## In_Co defect 0.7 Å beneath the Si-terminated (111) surface of CoSi2, structural relaxation displaces indium from the site
RPBE on rescaled rev-vdW-DF2 geometries results
remark: the same calculation in rev-vdW-DF2 missed its lab check on pure metals; the thin clean slab is slightly more stable with its upper planes slid
substitution energy (In taken from gaseous InH3 minus 3/2 H2, Co returned to ferromagnetic solid Co): -0.40 eV

## isolated neutral Na–Cs diatomic system, lowest state found, head-on (180° c.m. scattering), c.m. energies
scalar-relativistic Hartree-Fock results
remark: not checked against measurements
distance of closest approach (at 1 eV): 2.782 Å
distance of closest approach (at 3 eV): 2.238 Å
distance of closest approach (at 10 eV): 1.775 Å
distance of closest approach (at 30 eV): 1.400 Å
distance of closest approach (at 100 eV): 1.030 Å
distance of closest approach (at 300 eV): 0.777 Å

## gas-phase bond fission of SnH3(NiPr2) yielding SnH2(NiPr2) + H
r²SCAN-D4//ωB97X-D3(BJ) results
remark: not checked against measurements
bond dissociation energy at 0 K: 2.79 eV

## (2×1)-reconstructed Si0.5Ge0.5(100) surface with each dimer atom terminated by one chlorine atom, etch step (*Ge)SiCl3 + *Ge-Cl → *Ge-*Ge + SiCl4(g), where the two that stay were already bonded before the step (SiCl4 leaving, with a neighbour's Cl; once the site has reacted with 2 HCl), reacting Si initially has nearest neighbors Cl at 2.03, 2.03 and 2.04 Å and Ge at 2.43 Å and loses its bond to the one at 2.43 Å, 1.22 nm² cell
HSE06-D3(BJ)//r²SCAN+rVV10 results
remark: r2SCAN+rVV10 missed its lab check on barriers; includes the strain of a crowded layer; one random arrangement of the alloy
activation barrier: 1.23 eV